DFT results

lead hafnate (P4mm) by LDA → ΔE (vs. Pm-3m phase) -26.73 meV per atom
ordered InAs0.25P0.75 (P-43m) by GFN1-xTB (tight binding) → mean atomic volume 27 A^3/atom
MnCoPt3Pd3 (P-4m2) by GGA-PBE → magnetic moment per atom 1.0 Bohr magnetons per atom
ordered Sn0.125Si0.875C (P3m1) by LDA → mean atomic volume 11 A^3/atom
BiTaSe4, two-dimensional structure by GGA-PBE → electron work function 5.5 eV
scandium aluminate (R3c), at 6 GPa by LDA → computed band gap Eg 4.7 eV
ordered Zr0.5Ti0.5O2 (Cm), -0.8% uniaxial strain along [010] by GGA-PBEsol → mean atomic volume 13 A^3/atom
Sr2TiRuO6 (I4/m), +1.6% biaxial strain in the (001) plane, other dimensions held by GGA-PBEsol (remark: doubtful) → spin polarization near EF -50.28 %
NaLaZr2O6 (Pmma), +2.4% biaxial strain in the (010) plane by r²SCAN → cell parameter a 5.906 angstrom, length of lattice vector b 8.036 angstrom, unit cell dimension c 5.868 angstrom, crystal density 5.251 g cm⁻³, average distance from each atom to its closest neighbor 2.159 angstrom, minimum distance from O to its nearest neighbors 2.022 angstrom
wurtzite GaP (P63mc), +2% biaxial strain in the (10-10) plane, other dimensions held by CHGNet 0.3.0 (machine-learned potential) → E(ε) − E(0) 9.115 meV per atom, half-trace of the in-plane stress tensor (compression negative) 3.115 GPa
MnVSi2 (P21) by MACE-MPA-0 (machine-learned potential) → B0 142 GPa
AuNi3Sn4 (Pmma) by PET-OMat-S (machine-learned potential) (remark: without LO-TO splitting) → ω_max(Γ) 237 1/cm
Ba2HfZrO6 (P4/mmm) by revPBE (remark: doubtful) → hole effective mass (harmonic mean over directions) 1.206 m₀
Ga2AlSb3 (P3m1) by MACE-MPA-0 (machine-learned potential) → B0 51 GPa
wurtzite lithium bromide (P63mc) by GW (G₀W₀@PBE) → computed minimum vertical band gap 7.349 eV; vs measured: LiBr (NaCl structure, Fm-3m): band gap 7.6 eV
HgZn4S3Se2 (R3m) by MACE-MPA-0 (machine-learned potential) → lowest ω_opt(Γ) (< 0 if imaginary) 26.00 1/cm
BaPd2P2 (P4/mmm) by GGA-PBE → E_form -0.8 eV atom⁻¹
stannite Cu2ZnGeTe4, +1% biaxial strain in the (100) plane by PET-OMat-S (machine-learned potential) → mean atomic volume 28 A^3/atom
titanium orthosilicate (P63mc) by SevenNet-0 (machine-learned potential) (remark: without LO-TO splitting) → ω_max(Γ) 1120 1/cm
MoSeTe, two-dimensional structure, +1% biaxial strain in its plane by GGA-PBEsol → average distance from each atom to its closest neighbor 2.593 angstrom, height difference Δz between the highest and lowest atoms 3.448 angstrom, minimum distance from Te to its nearest neighbors 2.702 angstrom, d_max from Te to its first coordination shell 2.702 angstrom
AlGaN2 (P3m1), -0.5% uniaxial strain along [1-100] by TASK → hole effective mass (harmonic mean over directions) 0.725 m₀
titanium arsenide (Fm-3m) by GGA-PBE → E_form -0.8 eV atom⁻¹; vs measured: TiAs (P63/mmc): formation enthalpy -35.8 kcal/mol, or -0.776 eV/atom (298 K)
lithium iron nitride (Ibam), +1.2% uniaxial strain along [010] by GGA-PBEsol → near-Fermi-level density of states (DOS, window half-width ≈ 0.4 eV) 0.368 states/eV per atom, spin polarization near EF -33.19 %, maximum local spin moment 0.655 μB, E(ε) − E(0) 0.692 meV per atom, uniaxial stress (+ tensile, − compressive) 2.820 GPa
Ti2NbN3 (P-3m1), +2.4% biaxial strain in the (0001) plane by GGA-PBE → strain perpendicular to the (0001) plane -2.122 %